* non-crystalline Ga-Zn oxide of metal composition Ga:Zn = 1:5, O atom (bonded to 4 Zn; 3.77 Å from the defect) at interstitial H (charge +1; as a hydroxyl; nearest metals Zn at 2.5 Å, Zn at 2.5 Å, Ga at 2.7 Å, Zn at 2.9 Å and Zn at 3.3 Å): DFT-r2SCAN (remark: not checked against measurements; a learned potential made the glass; without the cell's charged background, about 0.2 eV higher per unit of positive charge; with the core hole its sign may differ) initial-state chemical shift of the O 1s binding energy from its mean in the defect-free film -0.12 eV, initial-state chemical shift of the O 1s XPS binding energy from the same atom's defect-free value 0.04 eV
* Ga$_2$O$_3$ (amorphous), O atom (bonded to 3 Ga; 3.81 Å from the defect) at interstitial H (charge -1; as H on metal; nearest metals Ga at 1.5 Å, Ga at 2.5 Å, Ga at 2.8 Å, Ga at 3.0 Å and Ga at 3.2 Å): DFT-r2SCAN (remark: not checked against measurements; a learned potential made the glass; usually not the lowest form at this charge; includes a lasting rearrangement of the glass; without the cell's charged background, about 0.2 eV higher per unit of positive charge; with the core hole its sign may differ) initial-state chemical shift of the O 1s binding energy from its mean in the defect-free film -0.24 eV, initial-state chemical shift of the O 1s XPS binding energy from the same atom's defect-free value -0.03 eV
* non-crystalline Ga-Zn oxide of metal composition Ga:Zn = 2:1, O atom (bonded to 2 Ga and 1 Zn; 3.97 Å from the defect) at interstitial H (charge -1; as H on metal; nearest metals Ga at 1.5 Å, Ga at 2.6 Å, Ga at 2.8 Å, Ga at 3.1 Å and Zn at 3.1 Å): DFT-r2SCAN (remark: not checked against measurements; a learned potential made the glass; usually not the lowest form at this charge; includes a lasting rearrangement of the glass; without the cell's charged background, about 0.2 eV higher per unit of positive charge; with the core hole its sign may differ) initial-state chemical shift of the O 1s binding energy from its mean in the defect-free film 0.21 eV, initial-state chemical shift of the O 1s XPS binding energy from the same atom's defect-free value -0.09 eV
* amorphous 2:1:1 indium-gallium-zinc oxide, O atom (bonded to 1 In, 1 Ga and 1 Zn; 3.86 Å from the defect) at an O vacancy (charge +2; the missing O was bonded to 1 In and 2 Ga; nearest metals Ga at 1.7 Å, Ga at 2.2 Å, In at 2.3 Å, Zn at 3.1 Å and In at 3.3 Å): DFT-r2SCAN (remark: not checked against measurements; a learned potential made the glass; includes a lasting rearrangement of the glass; without the cell's charged background, about 0.2 eV higher per unit of positive charge; with the core hole its sign may differ) initial-state chemical shift of the O 1s binding energy from its mean in the defect-free film -0.02 eV, initial-state chemical shift of the O 1s XPS binding energy from the same atom's defect-free value 0.10 eV